DD-PBE0 on HSE06 geometries gives a Re atom occupying an Al lattice site (Re$_{\mathrm{Al}}$) in corundum (Al$_{2}$O$_{3}$) (charge -1, spin 1/2, about C1 symmetry, nucleus: Al with 6 O at 1.85 to 2.00 Å, 3.55 Å from the atom with the most spin) a quadrupole coupling eQVzz/h of ²⁷Al of -5.46 MHz and a net spin on the atom (in its Voronoi cell) of 0.004 electrons. DD-PBE0 on HSE06 geometries gives an Al vacancy complexed with a S atom occupying a N lattice site (V$_{\mathrm{Al}}$–S$_{\mathrm{N}}$) in wurtzite AlN in P6$_{3}$mc (charge 0, spin 1, about Cs symmetry, nucleus: Al with 3 N at 1.86 to 1.87 Å and 1 S at 2.25 Å, 3.83 Å from the atom with the most spin, mean of 2 alike) a quadrupole coupling eQVzz/h of ²⁷Al of 9.20 MHz and a net spin on the atom (in its Voronoi cell) of 0.010 electrons.